r²SCAN predicts that the (201) facet of tetragonal ordered Ba<sub>0.5</sub>Ca<sub>0.5</sub>TiO<sub>3</sub> [P4/mmm] has a surface energy σ of 1.1 J/m².
r²SCAN predicts that the (310) facet of monoclinic ordered CdSnSb<sub>0.5</sub>P<sub>1.5</sub> [C2] (remark: may be polar) has a surface energy σ of 0.6 J/m².
r²SCAN+rVV10 gives the (101) facet of tetragonal aluminum tin telluride Al<sub>2</sub>SnTe [I-42d] a surface energy σ of 0.7 J/m².
r²SCAN+rVV10 predicts that the (001) facet of monoclinic rhodium platinum antimonide RhPt<sub>3</sub>Sb<sub>8</sub> [P2/m] has a surface energy σ of 1.2 J/m².
r²SCAN predicts that the (001) facet of monoclinic Cu<sub>2</sub>CdGeTe<sub>3</sub>S [Cm] (remark: may be polar) has a surface energy σ of 0.7 J/m².
r²SCAN+U predicts that the (311) facet of monoclinic KNiSbO<sub>4</sub> [Cm] has a surface energy σ of 0.6 J/m².
r²SCAN predicts that the (170) facet of orthorhombic tantalum vanadium boride TaVB<sub>3</sub> [Cmcm] has a surface energy σ of 2.6 J/m².
r²SCAN gives the (001) facet of orthorhombic Ca-Cu-Zn compound CaCu<sub>10</sub>Zn<sub>2</sub> [Fmmm] a surface energy σ of 1.5 J/m².